DFT results

Crystal & Symmetry & System & Theory & Near-Fermi-level density of states (DOS, window half-width ≈ 0.4 eV) [states/eV per atom] \\
\hline
PtPd3In4 & R3 & neutral Pd-on-In antisite (next to 6 In, 6 Pd and 1 Pt), 32-atom cell & r²SCAN & 0.377 \\
SrMg4AgZn2 & R-3m & Cd substituting for Ag, 1 in 4 & LDA & 0.426 \\